Relaxed structures from a DFT study of the step O-H* + InMe3 → O-InMe2* + CH4 on hydroxylated monoclinic HfO2(-111), with 2.3 terminal OH and 2.3 bridging OH per nm²

They can include metastable forms, forms that only their symmetry keeps from distorting, and reference structures, such as a clean host or a free molecule. Many lattices were held, and may come from another functional. Learned potentials proposed many of the starting structures, and made any amorphous part.

A slab (2 C, 17 H, 36 Hf, 1 In and 78 O atoms), relaxed in r2SCAN+rVV10 with the first 45 atoms held:
134
Lattice="11.8704 0 0 -4.9449 11.0328 0 0 0 24" pbc="T T F"
H 5.751 0.775 4.754
H 0.148 4.439 4.75
H 6.411 8.122 4.751
O 6.536 0.742 5.306
O 0.933 4.409 5.303
O 7.196 8.091 5.304
H 7.313 2.317 5.539
H 1.708 5.995 5.537
H -3.897 9.674 5.537
O 7.827 3.063 5.944
O 2.221 6.74 5.943
O -3.384 10.418 5.944
O 10.59 0.437 6.467
O 4.985 4.115 6.467
O -0.62 7.793 6.467
O 4.18 0.523 6.641
O -1.425 4.201 6.641
O 4.84 7.878 6.641
Hf 9.5 2.307 7.013
Hf 3.895 5.984 7.013
Hf -1.71 9.662 7.013
O 1.743 1.992 7.059
O 8.008 5.67 7.058
O 2.403 9.348 7.057
Hf 6.26 0.164 7.235
Hf 3.756 2.563 7.218
Hf 0.655 3.841 7.234
Hf -1.849 6.241 7.217
Hf 6.92 7.519 7.234
Hf 4.416 9.918 7.217
O 8.253 0.694 7.278
O 2.648 4.372 7.278
O -2.957 8.05 7.277
Hf 0.508 0.409 7.537
Hf 6.774 4.087 7.537
Hf 1.168 7.764 7.537
O 5.817 2.116 7.938
O 0.213 5.793 7.937
O 6.478 9.47 7.937
O -0.556 2.245 8.128
O 5.71 5.923 8.128
O 0.104 9.6 8.128
O 8.502 3.201 8.478
O 2.897 6.879 8.478
O -2.708 10.556 8.478
O 3.699 2.767 9.184
O -1.906 6.447 9.186
O 4.364 10.128 9.185
O 6.611 0.147 9.534
O 1.005 3.829 9.53
O 7.276 7.514 9.532
O 0.206 0.295 9.689
O 6.471 3.978 9.688
O 0.865 7.653 9.687
Hf 5.491 1.979 10.042
Hf -0.114 5.657 10.042
Hf 6.15 9.334 10.04
Hf -0.271 2.28 10.29
Hf 6 5.961 10.29
O 4.882 7.769 10.342
Hf 0.389 9.631 10.291
O 4.223 0.412 10.364
O 9.626 1.682 10.437
O -1.382 4.092 10.362
O 4.024 5.361 10.434
O -1.594 9.038 10.428
Hf 8.508 3.504 10.509
Hf 2.91 7.173 10.506
Hf -2.699 10.851 10.498
Hf 8.359 0.116 10.733
Hf 2.754 3.797 10.73
Hf -2.854 7.465 10.74
O 1.768 1.797 11.097
O 8.027 5.484 11.103
O 2.429 9.151 11.1
O 7.236 1.951 11.247
O 1.631 5.628 11.25
O -3.983 9.305 11.275
O 4.542 3.004 11.585
O -1.058 6.686 11.591
O 5.205 10.335 11.602
O -0.277 2.546 12.318
O 5.992 6.272 12.313
O 0.377 9.879 12.321
O 8.8 3.528 12.67
O 3.2 7.201 12.673
O -2.405 10.883 12.662
O 2.422 3.658 12.825
O -3.171 7.354 12.847
O 3.082 11.017 12.825
Hf 1.468 1.697 13.251
Hf 7.706 5.387 13.293
Hf 2.135 9.034 13.252
O 5.591 1.388 13.473
Hf 7.589 1.933 13.533
Hf 4.488 3.208 13.55
O -0.013 5.074 13.476
Hf 1.987 5.611 13.541
Hf -3.614 9.31 13.521
Hf -1.108 6.885 13.556
O 6.282 8.775 13.617
Hf 5.147 10.576 13.562
O 0.24 0.114 13.714
O 6.495 3.756 13.712
Hf -1.266 3.475 13.775
Hf 5.031 7.129 13.823
O 0.9 7.451 13.754
Hf -0.592 10.829 13.777
O 4.043 5.235 14.146
O 9.66 1.571 14.15
O -1.554 8.931 14.165
O 3.262 1.66 14.317
O -2.339 5.342 14.324
O 3.917 9.03 14.302
O 0.416 2.721 14.837
O 6.662 6.321 14.797
O 1.079 10.075 14.84
H 0.929 3.477 15.234
H 1.596 10.827 15.236
O 7.298 1.356 15.469
O 1.689 5.022 15.471
O -3.749 8.975 15.604
H -2.83 8.957 15.903
H 8.094 1.318 16.007
H 2.482 4.971 16.013
In 7.112 7.305 16.646
H 4.346 7.324 16.703
H -2.527 5.805 16.846
H 4.93 8.991 16.83
C 5.115 7.965 17.153
C 8.811 6.396 17.594
H -2.389 7.161 17.991
H 4.971 7.91 18.235
H 8.509 5.744 18.415

A slab (2 C, 17 H, 36 Hf, 1 In and 78 O atoms), relaxed in rev-vdW-DF2 with the first 45 atoms held:
134
Lattice="11.8704 0 0 -4.9449 11.0328 0 0 0 24" pbc="T T F"
H 5.751 0.775 4.754
H 0.148 4.439 4.75
H 6.411 8.122 4.751
O 6.536 0.742 5.306
O 0.933 4.409 5.303
O 7.196 8.091 5.304
H 7.313 2.317 5.539
H 1.708 5.995 5.537
H -3.897 9.674 5.537
O 7.827 3.063 5.944
O 2.221 6.74 5.943
O -3.384 10.418 5.944
O 10.59 0.437 6.467
O 4.985 4.115 6.467
O -0.62 7.793 6.467
O 4.18 0.523 6.641
O -1.425 4.201 6.641
O 4.84 7.878 6.641
Hf 9.5 2.307 7.013
Hf 3.895 5.984 7.013
Hf -1.71 9.662 7.013
O 1.743 1.992 7.059
O 8.008 5.67 7.058
O 2.403 9.348 7.057
Hf 6.26 0.164 7.235
Hf 3.756 2.563 7.218
Hf 0.655 3.841 7.234
Hf -1.849 6.241 7.217
Hf 6.92 7.519 7.234
Hf 4.416 9.918 7.217
O 8.253 0.694 7.278
O 2.648 4.372 7.278
O -2.957 8.05 7.277
Hf 0.508 0.409 7.537
Hf 6.774 4.087 7.537
Hf 1.168 7.764 7.537
O 5.817 2.116 7.938
O 0.213 5.793 7.937
O 6.478 9.47 7.937
O -0.556 2.245 8.128
O 5.71 5.923 8.128
O 0.104 9.6 8.128
O 8.502 3.201 8.478
O 2.897 6.879 8.478
O -2.708 10.556 8.478
O 3.694 2.766 9.197
O -1.911 6.446 9.199
O 4.359 10.127 9.198
O 6.615 0.148 9.548
O 1.009 3.829 9.544
O 7.28 7.514 9.545
O 0.205 0.292 9.705
O 6.471 3.974 9.703
O 0.865 7.649 9.703
Hf 5.491 1.978 10.056
Hf -0.114 5.655 10.055
Hf 6.15 9.332 10.054
Hf -0.268 2.279 10.315
Hf 6.002 5.96 10.312
Hf 0.391 9.631 10.316
O 4.219 0.41 10.384
O -1.386 4.09 10.381
O 4.023 5.355 10.449
O 4.879 7.767 10.364
O -1.594 9.032 10.443
O 9.625 1.676 10.453
Hf 8.503 3.497 10.529
Hf 2.903 7.166 10.524
Hf -2.705 10.844 10.517
Hf 8.357 0.111 10.765
Hf 2.752 3.791 10.763
Hf -2.856 7.46 10.773
O 1.766 1.794 11.129
O 8.025 5.48 11.135
O 2.427 9.148 11.132
O 7.231 1.944 11.285
O 1.626 5.62 11.287
O -3.987 9.297 11.31
O 4.547 2.998 11.622
O -1.054 6.68 11.626
O 5.209 10.33 11.637
O -0.286 2.537 12.356
O 5.984 6.259 12.351
O 0.368 9.87 12.36
O 8.801 3.522 12.707
O 3.2 7.194 12.708
O -2.404 10.877 12.699
O 2.421 3.65 12.871
O -3.172 7.345 12.892
O 3.081 11.008 12.871
Hf 1.467 1.689 13.298
Hf 7.705 5.38 13.344
Hf 2.134 9.025 13.3
O 5.592 1.377 13.519
O -0.013 5.062 13.522
Hf 7.59 1.926 13.591
Hf 4.486 3.196 13.598
Hf 1.987 5.604 13.598
Hf -1.111 6.873 13.602
Hf -3.613 9.303 13.58
Hf 5.144 10.564 13.609
O 6.282 8.764 13.658
O 0.237 0.108 13.774
Hf -1.268 3.461 13.835
O 6.494 3.749 13.779
O 0.898 7.444 13.817
Hf -0.593 10.815 13.839
Hf 5.029 7.116 13.876
O 9.656 1.561 14.22
O 4.039 5.226 14.216
O -1.555 8.92 14.232
O 3.26 1.648 14.384
O -2.34 5.331 14.392
O 3.915 9.016 14.37
O 0.419 2.712 14.899
O 6.662 6.315 14.86
O 1.082 10.065 14.904
H 0.936 3.482 15.303
H 1.604 10.832 15.305
O 7.286 1.338 15.537
O 1.676 5.004 15.539
O -3.751 8.973 15.675
H -2.822 8.962 15.976
H 8.087 1.296 16.085
H 2.474 4.95 16.091
In 7.124 7.281 16.747
H -2.488 5.789 16.878
H 4.353 7.307 16.874
H 4.953 8.99 16.921
C 5.134 7.969 17.286
C 8.844 6.348 17.656
H -2.364 7.113 18.087
H 5.026 7.958 18.38
H 8.537 5.66 18.456

A slab (2 C, 17 H, 36 Hf, 1 In and 78 O atoms), relaxed in PBEsol with the first 45 atoms held:
134
Lattice="11.8704 0 0 -4.9449 11.0328 0 0 0 24" pbc="T T F"
H 5.751 0.775 4.754
H 0.148 4.439 4.75
H 6.411 8.122 4.751
O 6.536 0.742 5.306
O 0.933 4.409 5.303
O 7.196 8.091 5.304
H 7.313 2.317 5.539
H 1.708 5.995 5.537
H -3.897 9.674 5.537
O 7.827 3.063 5.944
O 2.221 6.74 5.943
O -3.384 10.418 5.944
O 10.59 0.437 6.467
O 4.985 4.115 6.467
O -0.62 7.793 6.467
O 4.18 0.523 6.641
O -1.425 4.201 6.641
O 4.84 7.878 6.641
Hf 9.5 2.307 7.013
Hf 3.895 5.984 7.013
Hf -1.71 9.662 7.013
O 1.743 1.992 7.059
O 8.008 5.67 7.058
O 2.403 9.348 7.057
Hf 6.26 0.164 7.235
Hf 3.756 2.563 7.218
Hf 0.655 3.841 7.234
Hf -1.849 6.241 7.217
Hf 6.92 7.519 7.234
Hf 4.416 9.918 7.217
O 8.253 0.694 7.278
O 2.648 4.372 7.278
O -2.957 8.05 7.277
Hf 0.508 0.409 7.537
Hf 6.774 4.087 7.537
Hf 1.168 7.764 7.537
O 5.817 2.116 7.938
O 0.213 5.793 7.937
O 6.478 9.47 7.937
O -0.556 2.245 8.128
O 5.71 5.923 8.128
O 0.104 9.6 8.128
O 8.502 3.201 8.478
O 2.897 6.879 8.478
O -2.708 10.556 8.478
O 3.701 2.771 9.184
O -1.904 6.453 9.186
O 4.365 10.131 9.185
O 6.612 0.152 9.536
O 1.007 3.834 9.532
O 7.277 7.516 9.533
O 0.209 0.296 9.688
O 6.476 3.979 9.687
O 0.869 7.654 9.686
Hf 5.491 1.976 10.037
Hf -0.114 5.655 10.036
Hf 6.151 9.33 10.035
Hf -0.266 2.284 10.291
Hf 6.004 5.965 10.292
O 4.88 7.769 10.336
Hf 0.393 9.635 10.293
O 4.22 0.412 10.355
O 9.629 1.685 10.445
O -1.386 4.093 10.351
O 4.027 5.365 10.443
O -1.59 9.041 10.437
Hf 8.505 3.505 10.512
Hf 2.907 7.175 10.509
Hf -2.703 10.851 10.503
Hf 8.362 0.12 10.737
Hf 2.756 3.802 10.734
Hf -2.853 7.472 10.747
O 1.763 1.799 11.101
O 8.022 5.487 11.11
O 2.424 9.153 11.105
O 7.237 1.95 11.253
O 1.631 5.628 11.256
O -3.983 9.304 11.275
O 4.545 3.001 11.583
O -1.058 6.682 11.589
O 5.207 10.332 11.599
O -0.277 2.562 12.317
O 5.996 6.284 12.319
O 0.377 9.894 12.322
O 8.8 3.533 12.674
O 3.203 7.208 12.678
O -2.406 10.886 12.669
O 2.429 3.663 12.822
O 3.089 11.02 12.823
O -3.166 7.36 12.85
Hf 1.466 1.703 13.258
Hf 7.707 5.389 13.301
Hf 2.132 9.04 13.261
O 5.596 1.399 13.487
Hf 7.594 1.937 13.529
Hf 4.488 3.208 13.547
O -0.009 5.084 13.491
Hf 1.992 5.617 13.534
Hf -3.61 9.318 13.528
Hf -1.108 6.885 13.553
O 6.285 8.785 13.63
Hf 5.147 10.577 13.558
O 0.237 0.12 13.717
O 6.498 3.758 13.729
Hf -1.257 3.476 13.786
Hf 5.038 7.131 13.832
O 0.902 7.454 13.765
Hf -0.585 10.831 13.788
O 9.658 1.576 14.161
O 4.041 5.24 14.158
O -1.547 8.933 14.177
O 3.267 1.667 14.314
O -2.335 5.347 14.325
O 3.921 9.035 14.308
O 0.427 2.739 14.83
O 6.663 6.324 14.808
O 1.091 10.094 14.834
H 0.958 3.538 15.209
H 1.624 10.89 15.21
O 7.298 1.278 15.45
O 1.689 4.944 15.451
O -3.72 8.966 15.605
H -2.772 8.918 15.845
H 8.119 1.207 15.967
H 2.508 4.867 15.969
H 4.713 8.567 16.495
In 7.169 7.297 16.67
H -2.44 5.832 16.791
C 5.195 7.919 17.247
H 4.564 7.028 17.405
C 8.879 6.381 17.57
H -2.337 7.148 18.013
H 5.233 8.475 18.197
H 8.578 5.681 18.363
